compound & symmetry & system & observed & method & remark & result \\
\hline
O5 Ru1 V1 & P4/n & - & - & r²SCAN+U & - & calculated Eg^dir 0.10 eV \\
rhodium silicide & P2_1/c & - & RhSi (P213): formation enthalpy -122.17 kJ/mol & r²SCAN & - & E_f -0.8 eV per atom \\
Co2 Sn1 U1 & Fm-3m & - & - & r²SCAN & - & E_f -0.1 eV per atom \\
Ag3 F14 Ti2 & C2/m & - & - & r²SCAN+U & the magnetic order is undecided & net magnetization 0.1 μB/atom \\
hexagonal ditantalum nitride & P-31m & treated as non-magnetic & Ta2N (hexagonal, P63/mmc): band gap 0 eV (metallic, no gap) & GGA-PBE & - & calculated band gap 0.0 eV \\
Al2 Hg1 O4 & C2/m & - & - & r²SCAN & - & net magnetization 0.0 μB/atom \\
CuCl & P-3 & - & - & r²SCAN & - & net magnetization 0.0 μB/atom \\
gamma-manganese oxyhydroxide & P2_1/c & - & - & GGA-PBE & - & largest atom-resolved magnetic moment 3.09 μ_B; volume magnetization μ0M 0.00 T; ferromagnetic stabilization energy relative to the lowest competing magnetic order -118 meV per magnetic atom \\
Ga1 Pt1 Ti1 & P6_3/mmc & - & - & r²SCAN+rVV10 & - & calculated band gap 0.0 eV \\
Gd2 In1 Li2 Sn1 & P-6m2 & - & - & r²SCAN & - & average volume per atom 24 Å³ per atom \\
MnCo2PdN & P4mm & - & - & r²SCAN & - & E_f -0.1 eV per atom \\
B6 C3 V20 & Amm2 & - & - & r²SCAN & - & average volume per atom 11 Å³ per atom \\